Simulation summary

Compound	Case	Theory	Remark	Result
Si(001) 2×1 surface without co-adsorbates	reaction SiH2Cl* → SiH2* + Cl* (decomposition of an adsorbed fragment; the group's Cl moves to a surface Si atom that is three or more bonds from its site, and its Si atom bonds to a surface Si atom that is two bonds from its site) at the two atoms of one dimer (Ge-SiH2Cl and Ge-Cl), periodic surface cell, 2.36 nm²	r²SCAN+rVV10	this method missed its lab check on barriers; a state with two lone dangling bonds may have a lower, spin-polarized form; the reference surface relaxed to a lower form	forward activation energy 0.54 eV; reverse reaction barrier 1.18 eV
amorphous In-Ga-Zn oxide (In:Ga:Zn = 2:3:1)	Zn atom (bonded to 4 O; 2.67 Å from the defect) at interstitial H (charge +1; as a hydroxyl; nearest metals Ga at 2.5 Å, In at 2.6 Å, Zn at 2.7 Å, In at 2.8 Å and Ga at 2.8 Å)	HSE06 on r²SCAN geometries	such values missed their lab check; a learned potential made the glass	⁶⁷Zn quadrupole coupling constant (C_Q) 45.2 MHz